DFT results

crystal	space group	case	theory	work function Φ [eV]
Mo4W2Nb3(10-10) surface	No. 164	15.5 Å film	HISS	3.9